Simulation summary

crystal, system, theory, remark, result
the gas-phase dissociation Pt(CO)3(SMe2)⁺ → Pt(CO)3⁺ + Me2S, -, ωB97M-V//ωB97X-D3(BJ), not checked against measurements, 0 K dissociation energy 1.53 eV
gaseous methanol (MeOH), "C atom (bonded to 3 H and O), isolated molecule", all-electron r²SCAN ΔSCF on r²SCAN+rVV10 geometries, -, ΔEB(C 1s) relative to C bound to 4 H in CH4(g) 1.63 eV
amorphous In-Ga oxide (In:Ga = 1:1), "O atom (bonded to 3 In and 1 Ga; 3.98 Å from the defect) at interstitial H (charge +1; as a hydroxyl; nearest metals In at 2.7 Å, In at 2.7 Å, In at 2.8 Å, Ga at 3.0 Å and Ga at 3.4 Å)", LAK on r²SCAN geometries, such values missed their lab check; a learned potential made the glass, NQCC C_Q for ¹⁷O -2.35 MHz
wurtzite-type Ga0.67Sc0.33N(0001) capacitor with Ti-terminated TiC(111) electrodes at zero bias, "8 cation planes thick, ordered alloy with zigzag chains of the rarer cation, rock-salt TiC strained to fit the film, single domain, planes counted from the interface that the polarization points away from", r²SCAN+rVV10, not checked against measurements; the electrode is strained by up to 6.3%; an interface reacted, Fermi-level density of states of cation layer 1 0.13 per eV per cation; Fermi-level density of states of cation layer 2 0.038 per eV per cation; Fermi-level density of states of cation layer 3 0.0040 per eV per cation; Fermi-level density of states of cation layer 4 0.0013 per eV per cation; Fermi-level density of states of cation layer 5 0.00092 per eV per cation; Fermi-level density of states of cation layer 6 0.0056 per eV per cation